Computed values

formula  space group  case  theory  remark  result  measured
monoclinic Ba₂Sb₂O₅  No. 14  -  DFT (PBEsol)  -  ΔEf -2.10 eV per atom  -
tetragonal TiVPd₂Si₄  No. 123  -  PET-OMat-S (machine-learned potential)  -  Voigt–Reuss–Hill shear modulus 30.06 GPa; Hill-averaged Young's modulus 84.61 GPa; C11 170.8 GPa; C12 158.5 GPa; C13 122.7 GPa; C33 219.0 GPa  -
4Hb-TaS₂  -  -0.75% biaxial strain in the (11-20) plane  r²SCAN+D3(BJ)  -  computed electronic band gap 0.00 eV  -
orthorhombic Lu₂Pd₂Ge  No. 71  -  OFR2  -  V/N 19.2 A^3/atom  -
tetragonal AgTi₄  No. 139  -  HISS  -  V/N 17.2 A^3/atom  -
orthorhombic Na₂PbSb₂  No. 72  -  HSE06 hybrid DFT  without LO-TO splitting  maximum zone-center phonon frequency (no LO-TO splitting) 192 cm^-1  -
HfAu4Ag  C2/m  -  DFT (PBEsol)  -  ΔEf -0.31 eV per atom  -
rhombohedral Al₂AsP  No. 160  -  DFT (PBEsol)  -  V/N 21.6 A^3/atom  -
orthorhombic NaSbS₃  No. 36  -  rVV10  -  lowest optical-branch frequency at the BZ center (negative for an imaginary mode) 10.08 cm^-1  -
orthorhombic KBr  No. 63  -  r2SCAN meta-GGA  -  a-axis lattice constant 5.620 Å; unit-cell edge length b 9.736 Å; lattice constant c 6.557 Å; crystal density 2.203 g/cm^3; mean nearest-neighbour distance 3.245 Å; average bond length from Br to its 5 closest atoms 3.258 Å  KBr (cubic, Fm-3m): density 2.75 g/cm³ (specific gravity)
orthorhombic HfSnO₄  No. 65  -4.5% biaxial strain in the (001) plane  r2SCAN meta-GGA  -  V/N 11.6 A^3/atom  -
monoclinic InGaScAsS₃  No. 8  -  r2SCAN meta-GGA  -  crystal density 3.588 g/cm^3; mean nearest-neighbour distance 2.353 Å; unit-cell edge length b 3.983 Å; lattice constant c 6.793 Å; lattice parameter β (conventional cell) 99.78 °; average bond length from Ga to its 4 closest atoms 2.369 Å  -